We ran rev-vdW-DF2 on the band of the bend of SiH bonded to Ge and two Si (the higher in wavenumber of 2 such; one mode per cell) at the reacting site before the step H* + Cl* → HCl(g) (at the two atoms of one dimer (Si-H and Ge-Cl)) on otherwise unpassivated Si(001)-2×1 surface (slab model with a cell area of 2.4 nm²) (remark: not checked against measurements) and found that its per-cell infrared absorption intensity for light polarized normal to the surface is 0.0 km/mol.